DFT results

Compound & Space group & Case & Theory & Remark & Result \\
\hline
Al$_4$NAs$_3$ & Amm2 & - & r²SCAN+D3(BJ) & - & density of states within about 0.2 eV of the Fermi level 0.074 states/eV per atom \\
W4Cu & I4/mmm & - & GGA-PBEsol & - & elastic constant C33 444.0 GPa; elastic constant C44 113.1 GPa; Drude plasma energy (mean over directions) 3.701 eV; Drude plasma energy (in the basal plane) 3.695 eV; Drude plasma energy (along c) 3.714 eV; resistivity times mean free path, ρλ (mean over directions) 12.13 10⁻¹⁶ Ω m² \\
SrCuSn$_3$ & I4mm & - & DFT-LDA & - & formation energy -0.39 eV per atom \\
Ti$_6$ZnAs$_2$ & P$\bar{6}$2m & - & DFT-LDA & - & formation energy -0.65 eV per atom \\
calcium pyrovanadate (Ca$_2$V$_2$O$_7$) & P$\bar{1}$ & -1.5% [010] uniaxial strain & GGA-PBEsol & - & static dielectric constant 14.4 \\
In$_3$AsS$_3$ & Cm & - & optB86b-vdW & doubtful: it includes the strain energy of another functional's geometry & formation energy -0.48 eV per atom \\
LaRu$_2$Ga$_3$ & P6/mmm & - & PET-MAD-S 1.6 (machine-learned potential) & - & volume 17.9 Å³ per atom \\
Sc$_2$TeS & R3m & (11$\bar{2}$0) plane strained biaxially by -1% & HSE & - & volume 20.5 Å³ per atom \\